## clean (110) facet of W, bis(diethylamino)silane adsorbed on a full inhibitor layer of butanethiol (bound by BuSH → C4H9* + S* + ½ H2; 2.7 per nm²), 1.48 nm² surface unit cell
r2SCAN+rVV10 results
remark: not checked against measurements
molecular adsorption energy (negative if bound): -0.91 eV

## fluorite-type CoSi2 [Fm-3m], Au on Co's site next to a vacancy of Co, in the lowest form on its migration path
r2SCAN results
remark: not checked against measurements
lowest principal elastic dipole moment (positive sign: defect expands the lattice): 7.6 eV
median of the three elastic dipole tensor eigenvalues (positive when the crystal tends to expand): 9.6 eV
elastic dipole tensor, max. principal value (> 0 for expansion): 9.8 eV

## monoclinic ZrO2(010) between TiN(001) electrodes, Zr atom (bonded to 5 O at 1.94 to 2.24 Å; 3.1 Å into the monoclinic ZrO2(010) from the electrode's outer plane) in a stack
PBEsol ΔSCF on r2SCAN geometries results
remark: atoms' shifts narrowly missed their lab check; one small model of the interface; the stack has a lower, rebuilt form; the stack's own moments are left out; a final state screened by an electron from the metal, up to 1 eV under the poorly screened one; the oxide's binding energies are probably too high
offset of the solid's Fermi-referenced Zr 3d binding energy from the vacuum-referenced Zr 3d ionization energy of gaseous ZrF4: -9.05 eV

## am-SiO2 with a surface concentration of 4.1 Si-CH3 moieties per nm², O atom (bonded to O and Si of the surface) of adsorbed atomic O, areal coverage of 0.69 per square nanometer
PBEsol ΔSCF on r2SCAN+rVV10 geometries results
remark: its lab check passed, but had no case like this; one small patch, and a learned potential made the glass; at best metastable, as a reacted form is lower; a bond of the surface opens; less sure, as electrons probably drifted into a level that the hole pulls down
O 1s BE (vs. E_vac of the adsorbate-free surface, one-point calibration to experiment): 538.17 eV
ΔBE(O 1s) vs. the substrate peak: 0.86 eV

## the reaction PF2O* → PFO* + F* on Rh(211)
harmonic transition-state theory on r2SCAN+rVV10//rev-vdW-DF2 results
remark: the same calculation in rev-vdW-DF2 missed its lab check on barriers; the slab's lower magnetic state isn't used
log10(k1/s⁻¹), forward step, T = 200 °C: 3.8
log10(k1/s⁻¹), forward step, T = 300 °C: 5.4
log10(k1/s⁻¹), forward step, T = 400 °C: 6.5
log10 of the reverse rate constant in s⁻¹ at 300 °C, per site at unit coverages: 3.8

## Ru in place of one Ti atom in the top plane of the Si/Ti-terminated C54-TiSi2(131) surface, crystal axes a, b, c in order of increasing length
RPBE on rescaled rev-vdW-DF2 geometries results
remark: the same calculation in rev-vdW-DF2 missed its lab check on pure metals
E_sub (Ru replacing Ti, solid Ru and Ti as references): -0.53 eV
segregation energy relative to the equivalent site 4.6 Å below the surface (negative if this site is favored): -0.77 eV

## gaseous HfHCl, name: chlorohydridohafnium
ωB97M-V//ωB97X-D3(BJ) results
remark: spin-contaminated
singlet–triplet electronic energy gap (ET − ES): 0.41 eV

## the gas-phase ion-pair formation e⁻ + Ni(CO)2(thf) → Ni(CO)2⁻ + THF⁺ + e⁻, thf: tetrahydrofuran
r2SCAN-D4//ωB97X-D3(BJ) results
remark: not checked against measurements; the double hybrid and the other functionals disagree
thermodynamic energy threshold E_thr at 0 K: 9.09 eV

## ZnEt2 adsorbed on bare rutile SnO2(110), coverage 0.78 per nm², reacted: split into ZnC2H5 (on O) and C2H5 (on O), 1 Zn-C bond opened
RPBE-D3//r2SCAN+rVV10 results
remark: not checked against measurements; electrons probably enter the slab's conduction band, so it's sensitive to the cell and method; depends on the slab's thickness; other products may be lower
reactive adsorption energy E_ads vs. gas-phase adsorbate (more negative = stronger binding): -2.81 eV

## clean (111) facet of Cu, reaction C4H10O3P* + H2O → BuPO3H2 + OH* at a full inhibitor layer of butylphosphonic acid (bound by BuPO3H2 → PC4H10O3* + ½ H2; 5.4 per nm²), surface cell area 1.48 nm², p = 10 Pa
transition-state theory on optB88-vdW//r2SCAN+rVV10 results
remark: r2SCAN+rVV10 missed its lab check on layers' densities and losses; includes a rearrangement of the surface; other bonds change too
lg(r_net / s⁻¹) per site, competing pathways excluded, T = 150 °C: -13.3
lg(r_net / s⁻¹) per site, competing pathways excluded, T = 250 °C: -9.0
lg(r_net / s⁻¹) per site, competing pathways excluded, T = 350 °C: -6.1
lg(r_net / s⁻¹) per site, competing pathways excluded, T = 450 °C: -4.3

## O-precovered Ru(0001) (0.25 ML, hcp sites, 2×2), Cl atom (bonded to B, and to Ru of the surface) of intact adsorbed BCl3, areal coverage of 0.99 per square nanometer
PBEsol ΔSCF on r2SCAN+rVV10 geometries results
remark: its lab check passed, but had no case like this; at best metastable, as a reacted form is lower
chlorine 2p3/2 electron binding energy below the Fermi level after calibration against a single experimental peak: 199.02 eV

## electron-impact cracking of BH2F gas to BHF⁺ + H + 2e⁻
PBE0-D3(BJ)//ωB97X-D3(BJ) results
remark: not checked against measurements
thermodynamic energy threshold E_thr at 0 K: 12.37 eV

## bulk crystalline YF3 [Pnma], etch reaction YF3(s) + 2 CH4(g) → YF(CH3)2(g) + 2 HF(g)
HSE06-D3(BJ)//r2SCAN+rVV10 results
remark: only r2SCAN+rVV10 has a lab check's verdict
overall reaction energy per atom removed: 9.77 eV

## NH2/NH-terminated amorphous Si3N4 (4.3 NH2/nm², 4.3 NH/nm²), reaction N-H* + HfCl4 → N-HfCl3* + HCl at a full inhibitor layer of butanoic acid (bound by nPrCOOH + NH2* → C4H7O2* + NH3; 4.3 per nm²), 1.16 nm² surface unit cell
HSE06-D3(BJ)//r2SCAN+rVV10 results
remark: not checked against measurements; from a constrained structure, not a true saddle; its edge-sharing tetrahedra may be unusually reactive; one patch of a glass that a learned potential made; the slab has a lower form; the true top may be higher
transition-state energy relative to the separated reactants: 0.16 eV
activation barrier from the adsorbed state: 1.49 eV
ETS(inhibited) − ETS(uninhibited), each at its best site: 1.66 eV

## H2O/2OH defect from one additional water molecule in amorphous In-Ga-Zn-O (cation composition 3:2:1), charge 0, as two hydroxyls, with O bonded to Ga at 1.96 Å, In at 2.11 Å, and O bonded to Ga at 2.01 Å, Zn at 2.15 Å, In at 2.28 Å
r2SCAN results
remark: a learned potential made the glass
highest harmonic vibrational frequency of the defect atoms (host fixed): 3506 cm-1
mean Bader atomic charge QB of the specified O atoms: -1.29 e

## unsupported 4-cation-layer (111) slab cleaved from ferroelectric o-ZrO2 (Pca21), bare slab, polar direction along c
r2SCAN+rVV10 results
remark: not checked against measurements; rough
energy of an S = 1 state with respect to the S = 0 state: 4.3 eV

## borophosphosilicate glass (Si28B6P4O75, B:P:Si = 3:2:14), one HF molecule, transition state, bottleneck of one cell, ring atoms: 8 Si, 2 B and 10 O, center to nearest atom of unperturbed glass: 2.28 Å, shortest contact: 1.49 Å for H–O
r2SCAN+rVV10 results
remark: the glass is a bond-switching model; for the intact gas, which may also react with the glass
highest harmonic eigenfrequency of the guest with the glass immobilised: 3240 cm-1
harmonic wavenumber ν̃ of the 2nd highest guest mode in a rigid glass matrix: 1040 cm-1
3rd highest harmonic frequency of the guest (host atoms fixed): 720 cm-1
4th highest harmonic frequency from the guest-only partial Hessian: 320 cm-1
5th highest harmonic frequency from the guest-only partial Hessian: 260 cm-1

## CF4 adsorbed on bare Ir(111), coverage 0.98 per nm², intact
r2SCAN+rVV10 results
minimum non-bonding separation of adsorbate F from surface Ir: 3.30 Å
largest change in d(C–F) from the free to the adsorbed molecule: 0.002 Å

## gaseous GeH2Me, name: dihydrido(methyl)germanium
ωB97M-V without VV10//ωB97X-D3(BJ) results
molecular dipole moment: 0.80 D

## NH3* + O* → NH2* + OH* on the Si-terminated (10-11) surface of hexagonal MoSi2
rev-vdW-DF2 results
nitrogen-hydrogen distance in the activated complex (bond being broken): 1.34 Å
forming H-O bond distance at the TS: 1.20 Å
TS imaginary mode frequency with a frozen slab (absolute value): 869 cm-1
net adsorbate charge at the transition state from Bader analysis: -1.50 e
zero-point vibrational energy correction to the forward reaction barrier: -0.13 eV

## the gas-phase protolysis WOCl4 + N2H4 → WO(NH2NH)Cl3 + HCl
ωB97X-D3(BJ) results
interatomic distance R(W-N) of the newly created bond in the first product: 1.97 Å
W–N Mayer bond order in the first product (new bond): 1.53
charge on W in the first product from Hirshfeld population analysis: 0.64 e
H-Cl distance (new bond, second product): 1.28 Å
Mayer bond order between the newly bonded H and Cl atoms in the second product: 0.99

## low-density a-InGaZnO4 model with ρ = 4.75 g·cm⁻³, O atom (neighbours Ga at 1.82 Å (which has 4 O), Zn at 1.90 Å (4 O), In at 2.10 Å (4 O); 3.04 Å from the defect) at an O vacancy (charge +1; the missing O was bonded to 1 In and 1 Ga; nearest metals Ga at 1.9 Å, In at 1.9 Å, In at 3.2 Å, Zn at 3.5 Å and Zn at 3.9 Å)
HSE06 on r2SCAN geometries results
remark: not checked against measurements; a learned potential made the glass; this form is never the stable one in HSE06
isotropic hyperfine interaction constant of the ¹⁷O nucleus: -36.3 MHz
smallest-magnitude principal component of the oxygen-17 hyperfine interaction: -22.8 MHz
intermediate-magnitude principal value of the ¹⁷O hyperfine tensor: -23.2 MHz
largest-magnitude ¹⁷O A-tensor principal component: -62.9 MHz

## H-terminated Si(001)-(2×1) except at the reaction site, reaction GeCl4(g) → GeCl3* + Cl* (dissociative adsorption; GeCl3 goes to the Si atom and Cl to the Ge atom) at neighbouring atoms of two dimers in one row (bare Si and bare Ge), surface cell area 2.36 nm²
transition-state theory on r2SCAN+rVV10 results
remark: this method missed its lab check on barriers; a lower path may exist
log10 of the reaction rate per free site in s⁻¹ from the gas at 1 Torr and 400 °C: 2.6
log10 of the reaction rate per free site in s⁻¹ from the gas at 1 Torr and 600 °C: 2.5
log10 of the reaction rate per free site in s⁻¹ from the gas at 1 Torr and 800 °C: 2.5
log10 of the reaction rate per free site in s⁻¹ from the gas at 1 Torr and 1000 °C: 2.5
log10 of the rate coefficient in s⁻¹ for crossing the barrier out of the adsorbed state at 400 °C: 11.0
log10 of the rate coefficient in s⁻¹ for crossing the barrier out of the adsorbed state at 600 °C: 11.4

## hydroxylated monoclinic HfO2(-111), with 2.3 terminal OH and 2.3 bridging OH per nm², reaction O-Hf(NEtMe)3* + O → O-Hf(NEtMe)2(NMeCHMe)* + OH (hydrogen abstraction by a radical; following O-H* + Hf(NEtMe)4 → O-Hf(NEtMe)3* + HNEtMe; the grafted Hf is bonded to two O of the surface), 1.31 nm² cell
r2SCAN+rVV10 results
remark: not checked against measurements
reaction energy ΔE, separated reactants → separated products: -0.77 eV
reaction energy at the most stable site found, from separated reactants to separated products: -0.83 eV